boron nitride (P-6m2) | rev-vdW-DF2 | bulk modulus B: 140 GPa [lab value: BN (cubic, F-43m): bulk modulus = 369 GPa]
ordered ZnS0.25Se0.25Te0.5 (Cm) | r2SCAN meta-GGA | calculated largest gap near EF: 1.560 eV | calculated HOMO-LUMO gap: 1.560 eV
(001) ordered W0.6Mo0.4Si2 surface (Fmmm), 11.4 Å film | DFT (PBE) | work function Φ: 4.29 eV
(101) platinum(II) oxide surface (P4_2/mmc), 10.7 Å film | HSE06 hybrid DFT | calculated energy gap: 0.00 eV [lab value: PtO (phase not stated): band gap = 1.3 eV (anodic passive film on the metal)]
CsInO2 (P63/mmc), neutral In vacancy, 32-atom cell | HSE06 hybrid DFT | calculated largest gap near EF: 2.135 eV | calculated HOMO-LUMO gap: 0.175 eV | net spin magnetization integrated over the cell: 3 μB | maximum atom-resolved spin moment: 0.445 μB
Ta2VC3 (Immm) | DFT (PBEsol) | atomic volume: 10.3 A^3/atom
RuNiSi4 (P4/mmm), (101) surface, 12.8 Å film | PET-MAD-S 1.6 (machine-learned potential) | surface energy: 1.06 J m⁻²
PdTa2S4TeSe (Cm) | PBE+D3(BJ) | Se–neighbour distance averaged over the 3 closest atoms: 2.552 Å | Te–neighbour distance averaged over the 3 closest atoms: 2.910 Å
FeCoMn2 (F-43m) | MACE-MPA-0 (machine-learned potential) | atomic volume: 11.1 A^3/atom
Pt3Se4Te2 (P3m1) | PBE+D3(BJ) | atomic volume: 21.1 A^3/atom
Hf2GaSb3 (P-4m2) | DFT (PBEsol) | mean density of states in a window of roughly ±0.4 eV centred on EF: 0.374 states/eV per atom
(110) niobium phosphide surface (I4_1md), 4.7 Å film | DFT (PBE) (remark: doubtful: it includes the strain energy of another functional's geometry) | surface energy: 1.96 J m⁻²